When the $\mathrm{Co_{Si}}$ defect in Ba$_{3}$SiO$_{5}$ in I4/mcm (sublattice concentration 1/4) is calculated with r2SCAN meta-GGA, the length of lattice vector a is 7.293 Å, the c is 11.37 Å, the average distance from the impurity site to the 4 nearest atoms is 1.784 Å and the lattice volume change on a per-atom basis is 0.720 %. When CoCu$_{2}$Al$_{2}$ in I4mm is calculated with r2SCAN meta-GGA, the mean density of states in a window of roughly ±0.4 eV centred on E$_{F}$ is 0.437 states/eV per atom, the near-E$_{F}$ spin polarization is -23.73 % and the largest local magnetic moment (spin contribution) is 0.933 Bohr magnetons. We ran GGA-PBEsol on Cs2CaCd2S4 in C2/m and found that its lowest optical phonon frequency at Γ (imaginary shown as negative) is 41.28 cm^-1. When the $\mathrm{Sr_{Ba}}$ defect in LiBaAs in P$\bar{6}$m2 (sublattice concentration 1/8) is calculated with GGA-PBEsol, the energy of substitution is 0.09 eV.